Computed values

When a free-standing (101) film of 5 cation layers cut from polar orthorhombic (Pca21) Hf0.5Zr0.5O2 (polar axis c, Hf and Zr in alternate planes, bare) is calculated with r2SCAN+rVV10 (remark: the same calculation in HSE06 missed its lab check; it may have no barrier to the lower form; only metastable; the k-mesh can miss a band edge), the ionisation energy I from bulk Ev at the surface with positive bound charge is 6.24 eV and the ionization energy from the bulk VBM at the negative polar surface is 7.27 eV.
When a substrate-free ZrO2 film 5 cation layers thick, cut parallel to the (-111) plane of the monoclinic P21/c crystal (adsorbate density 4 HF/44 Å² on each face) is calculated with r2SCAN+rVV10 (remark: the same calculation in HSE06 missed its lab check; sensitive to the arrangement of H; the k-mesh can miss a band edge), the ionization energy from the bulk VBM averaged over both surfaces is 6.75 eV.
When an unsupported (011) nanosheet comprising 12 cationic layers of orthorhombic Pbcn-HfO2 (clean slab, indexed to a 4.9 × 5.7 × 5.2 Å bulk cell) is calculated with one-shot HSE06 on r2SCAN+rVV10 orbitals and geometries (remark: this method missed its lab check; the k-mesh can miss a band edge), the ionization energy from the bulk VBM averaged over both surfaces is 8.76 eV.